Computed values

Task: estimate the revPBE result for orthorhombic RuB₂ ([100] axis strained uniaxially by -0.8%).
Answer: DOS within ~0.2 eV of E_F 0.202 states/eV per atom

Q: What does PBE give for vacancy-ordered double perovskite Cs₂WCl₆?
A: The DOS within ~0.2 eV of E_F is 1.475 states/eV per atom, the isotropic shear modulus μ (Hill approximation) is 4.15 GPa, the Young's modulus (Voigt–Reuss–Hill average) is 10.71 GPa, the second-order elastic constant C11 is 12.98 GPa, the second-order elastic constant C12 is 6.34 GPa and the second-order elastic constant C44 is 4.81 GPa.

Task: estimate the GFN1-xTB (tight binding) result for W₃MoSe₈ (space group Imm2) (ε_biax = -1% in the (001) plane) (remark: doubtful).
Answer: electron band mass 0.65 m_0

Q: What does PBE give for PbCrSn (space group C222)?
A: The highest spin moment of any atom is 3.200 Bohr magnetons.

Task: estimate the GW (G₀W₀@PBEsol) result for Sr2F3Cl (space group R3m).
Answer: calculated energy band gap 8.99 eV

Q: What does HSE06 give for a free-standing 2D crystal of InBiPBr (using the InBiPCl cell parameters)?
A: The calculated energy band gap is 0.00 eV.

Task: estimate the PET-MAD-S 1.6 (machine-learned potential) result for Ga₆N₅P (space group Cm) (remark: without LO-TO splitting).
Answer: top zone-centre optical mode 677 cm⁻¹

Q: What does r2SCAN give for GdLaRu4Si4 (space group Cmmm)?
A: The net magnetization is 0.72 Bohr magnetons per atom.